Simulation summary

CHGNet 0.3.0 (machine-learned potential) gives Pb$_{3}$HfTi$_{2}$O$_{9}$ in Cmmm (external pressure of 6 GPa) an atomic volume of 13 A^3/atom.

PBEsol predicts that HfWO$_{5}$ in Pmn2$_{1}$ (uniaxial strain ε = -0.5% along [100]) has a ΔE vs. the undeformed cell of 0.322 meV/atom and a σ (uniaxial, tension positive) of -1.285 GPa.